{"formula": "β-Si3N4(0001) with 6.0 NH2 and 6.0 NH per nm²", "case": "reaction N-H* + B(OiPr)3 → N-B(OiPr)2* + iPrOH (first ligand exchange), 1.50 nm² cell", "xc": "transition-state theory on HSE06-D3(BJ)//r2SCAN+rVV10 with a ωB97M-V cluster correction", "remark": "r2SCAN+rVV10 missed its lab check on barriers; a higher saddle may lie on the way", "log_10 k(100 °C) for barrier crossing by the adsorbed reactant (k in s⁻¹)": -6.3, "log_10 k(200 °C) for barrier crossing by the adsorbed reactant (k in s⁻¹)": -2.3, "log_10 k(300 °C) for barrier crossing by the adsorbed reactant (k in s⁻¹)": 0.3, "log_10 k(400 °C) for barrier crossing by the adsorbed reactant (k in s⁻¹)": 2.1}
{"formula": "alpha-cristobalite SiO₂ (101) surface, single silanol coverage 4.9 /nm²", "case": "reaction O-SiHMe(OEt)* + O3 → O-SiMe(OEt)(OOOH)* (oxidant's insertion; following O-H* + SiHMe(OEt)2 → O-SiHMe(OEt)* + EtOH; the grafted Si is bonded to one O of the surface), 1.63 nm² cell", "xc": "transition-state theory on rev-vdW-DF2//r2SCAN+rVV10", "remark": "not checked against measurements; one determinant describes ozone poorly", "base-10 logarithm of the rate constant (s⁻¹) at 300 °C, with the adsorbed state as the initial state": 10.5, "base-10 logarithm of the rate constant (s⁻¹) at 400 °C, with the adsorbed state as the initial state": 10.7}
{"formula": "otherwise clean germanium (001)-(2×1) surface", "case": "reaction SbH2* → SbH* + H* (decomposition of an adsorbed fragment; the group's H moves to a surface Ge atom that is bonded to its site, and its Sb atom bonds to a surface Ge atom that is bonded to its site) at neighbouring atoms of two dimers in one row (Ge-SbH2 and Ge-H), 2.56 nm² cell", "xc": "transition-state theory on RPBE//r2SCAN+rVV10", "remark": "r2SCAN+rVV10 missed its lab check on barriers; a state with two lone dangling bonds may have a lower, spin-polarized form; this method's largest rise lies between other states", "log₁₀ of the first-order rate constant for barrier crossing at 300 °C, in s⁻¹": 10.8, "log₁₀ of the first-order rate constant for barrier crossing at 400 °C, in s⁻¹": 11.0, "log₁₀ of the first-order rate constant for barrier crossing at 500 °C, in s⁻¹": 11.1}